When an O atom (bonded to 1 In, 2 Ga and 1 Zn; 2.87 Å from the defect) at an O vacancy holding one H (charge +1; as H on metal; the missing O was bonded to 1 In and 2 Zn; nearest metals Zn at 1.8 Å, In at 2.2 Å, Zn at 2.9 Å, Ga at 3.1 Å and Ga at 3.2 Å) in low-density a-InGaZnO4 (ρ = 5.24 g/cm³) is calculated with HSE06 on r²SCAN geometries (remark: such values missed their lab check; a learned potential made the glass), the electric quadrupole coupling constant C_Q of the O-17 nucleus is -2.84 MHz.